Computed values

Task: estimate the the study of a defect (r²SCAN, against HSE06's band edges) result for Co on Fe's site in NbFeSb in F-43m.
Answer: defect formation energy E_f (EF at midgap, most favorable chemical potentials) -0.31 eV

Q: What does the study of a defect (r²SCAN, against HSE06's band edges) give for a copper interstitial defect (Cu_i) in rhombohedral MgIn2N2 in R-3m?
A: The defect formation energy E_f (EF at midgap, most favorable chemical potentials) is 1.56 eV and the energy to form the interstitial from its elemental reservoir at a mid-gap Fermi level is 1.33 eV.

Q: What does the study of a defect (r²SCAN, against HSE06's band edges) give for a lithium interstitial defect (Li_i) in monoclinic ordered Sc0.25Ga0.75N in Cm?
A: The defect formation energy E_f (EF at midgap, most favorable chemical potentials) is 0.06 eV and the energy to form the interstitial from its elemental reservoir at a mid-gap Fermi level is -0.48 eV.

Q: What does the study of a defect (r²SCAN, against HSE06's band edges) give for vanadium at the silicon position in 2H-SiC in P6_3mc?
A: The defect formation energy E_f (EF at midgap, most favorable chemical potentials) is 2.60 eV.

Q: What does the study of a defect (r²SCAN, against HSE06's band edges) give for an aluminum interstitial defect (Al_i) in trigonal Ba2CaO3 in P-3m1?
A: The defect formation energy E_f (EF at midgap, most favorable chemical potentials) is -3.10 eV and the energy to form the interstitial from its elemental reservoir at a mid-gap Fermi level is -4.17 eV.

Task: estimate the the study of a defect (r²SCAN+rVV10, against HSE06's band edges) result for a nitrogen interstitial defect (N_i) in monoclinic Ag2CdSiTeSe3 in Cm.
Answer: defect formation energy E_f (EF at midgap, most favorable chemical potentials) 3.30 eV and energy to form the interstitial from its elemental reservoir at a mid-gap Fermi level 1.72 eV

Task: estimate the the study of a defect (r²SCAN, against HSE06's band edges) result for interstitial Cl in Zn2TaN3 in Cmc21.
Answer: defect formation energy E_f (EF at midgap, most favorable chemical potentials) 5.58 eV and energy to form the interstitial from its elemental reservoir at a mid-gap Fermi level 3.51 eV

Task: estimate the the study of a defect (r²SCAN+rVV10, against HSE06's band edges) result for a copper interstitial defect (Cu_i) in tetragonal PbSnTe2 in P4/mmm.
Answer: defect formation energy E_f (EF at midgap, most favorable chemical potentials) 1.06 eV and energy to form the interstitial from its elemental reservoir at a mid-gap Fermi level 1.06 eV

Q: What does the study of a defect (r²SCAN, against HSE06's band edges, with one trapped carrier's self-interaction removed) give for interstitial Si in HfZrO4 in P-4m2?
A: The defect formation energy E_f (EF at midgap, most favorable chemical potentials) is -0.23 eV and the energy to form the interstitial from its elemental reservoir at a mid-gap Fermi level is -0.25 eV.

Q: What does the study of a defect (r²SCAN, against HSE06's band edges) give for a silver interstitial defect (Ag_i) in rhombohedral La3YO6 in R-3?
A: The defect formation energy E_f (EF at midgap, most favorable chemical potentials) is 2.46 eV and the energy to form the interstitial from its elemental reservoir at a mid-gap Fermi level is 2.46 eV.

Q: What does the study of a defect (r²SCAN, against HSE06's band edges, with one trapped carrier's self-interaction removed) give for magnesium at the aluminum position (Mg_Al) in cubic ordered AlSb0.125As0.875 in F-43m?
A: The defect formation energy E_f (EF at midgap, most favorable chemical potentials) is 0.82 eV and the mid-gap defect formation energy minimised over sites and allowed chemical potentials is 0.46 eV.

Q: What does the study of a defect (r²SCAN, against HSE06's band edges) give for interstitial O in Ag2Ga2Se3S in C2?
A: The defect formation energy E_f (EF at midgap, most favorable chemical potentials) is 1.71 eV and the energy to form the interstitial from its elemental reservoir at a mid-gap Fermi level is -0.50 eV.